## monoclinic ZrO2 [P21/c], Co on Zr's site, in the growth that favours it most
r2SCAN with HSE06 band edges results
formation energy with the Fermi level at midgap: 1.34 eV

## tetragonal erbium orthophosphate, V<sub>O</sub>, in the growth limit that most favours this defect
r2SCAN with HSE06 band edges results
remark: further charges may be stable
formation energy with the Fermi level at midgap: 1.28 eV